Simulation summary

RuBi2FeO6 in R3; DFT-PBE; mean density of states in a window of roughly ±0.2 eV centred on E_F: 0.614 states/eV per atom; near-E_F spin polarization: 36.54 %; maximum local spin moment: 3.437 Bohr magnetons
Ru₃Co₃Ni in R3m, rhombohedral, +3% uniaxial strain along [0001]; DFT-PBEsol; mean density of states in a window of roughly ±0.2 eV centred on E_F: 1.438 states/eV per atom; near-E_F spin polarization: -23.46 %; maximum local spin moment: 1.512 Bohr magnetons; longitudinal stress in uniaxial tension (+) or compression (−): 11.82 GPa
MoReS₂Se₂ in P6̄m2, hexagonal, +2.4% biaxial strain in the (0001) plane; PBE+D3(BJ); mean density of states in a window of roughly ±0.2 eV centred on E_F: 0.529 states/eV per atom; energy difference ΔE with respect to the unstrained lattice: 10.30 meV per atom; avg. in-plane stress (+ = tension): 3.658 GPa
TaNbC in P2/m; SCAN; mean density of states in a window of roughly ±0.2 eV centred on E_F: 0.253 states/eV per atom
TiHfCN in P4/mmm, tetragonal, +2% biaxial strain in the (001) plane; DFT-PBE; mean density of states in a window of roughly ±0.2 eV centred on E_F: 0.292 states/eV per atom; mean Fermi speed: 6.709 10⁵ m/s; energy difference ΔE with respect to the unstrained lattice: 16.47 meV per atom; avg. in-plane stress (+ = tension): 11.26 GPa
Pt₂Ge in P6₃/mmc, hexagonal; DFT-PBE; mean density of states in a window of roughly ±0.2 eV centred on E_F: 0.519 states/eV per atom
TaWSSe3 in P3m1, +2.25% biaxial strain in the (0001) plane; DFT (LDA); mean density of states in a window of roughly ±0.2 eV centred on E_F: 0.444 states/eV per atom
VReS2Te2 in P-6m2; DFT-PBEsol; mean density of states in a window of roughly ±0.2 eV centred on E_F: 0.662 states/eV per atom; near-E_F spin polarization: -23.39 %; maximum local spin moment: 0.950 Bohr magnetons
ZnPt2In3 in R3m; DFT-PBE; mean density of states in a window of roughly ±0.2 eV centred on E_F: 0.430 states/eV per atom
PdIn₂ in R3m, rhombohedral; rSCAN; mean density of states in a window of roughly ±0.2 eV centred on E_F: 0.396 states/eV per atom; mean Fermi speed: 8.054 10⁵ m/s
TiMoN₂ in P3̄m1, trigonal; DFT-r2SCAN (remark: doubtful); mean density of states in a window of roughly ±0.2 eV centred on E_F: 0.297 states/eV per atom
L12 MnPt₃; AM05; mean density of states in a window of roughly ±0.2 eV centred on E_F: 0.821 states/eV per atom; mean Fermi speed: 4.041 10⁵ m/s; near-E_F spin polarization: 30.68 %; maximum local spin moment: 3.664 Bohr magnetons; vs measured: ordered moment = 3.6 μB (Cu3Au type, for Mn, 77 K, atomically ordered)